Computed values

| formula | symmetry | method | mean electronic relative permittivity | long-wavelength refractive index (mean over directions) | birefringence (extraordinary less ordinary index) |
|---|---|---|---|---|---|
| HfMgO<sub>6</sub>SnZn | R3 | PBEsol | 4.336 | 2.082 | -0.042 |